Computed values

MACE-MPA-0 (machine-learned potential) run on W2VSnS8 (Cm), Ta substituting for W (site 1 of 2), 1 in 4 (remark: doubtful: it includes the strain energy of another functional's geometry) finished: substitution energy = -1.04 eV
WC run on monoclinic Ta2W (No. 12), substitutional Nb impurity at the W site, 1/12 substitution (remark: doubtful: it includes the strain energy of another functional's geometry) finished: substitution energy = 0.19 eV